[HSE06 ΔSCF on r2SCAN+rVV10 geometries] hydroxylated monoclinic HfO2 (001) facet with 7.6 μ-OH groups per nm², surface Hf atom (bonded to 6 O, and to O of the adsorbate; 1.1 Å below the adsorbate-free surface's top heavy atom) beside intact adsorbed H2O, adsorption density 0.95 nm⁻² (remark: its lab check passed, but had no case like this; less sure for a transition metal in a compound): ΔBE(Hf 4f7/2) vs. the substrate peak = 0.11 eV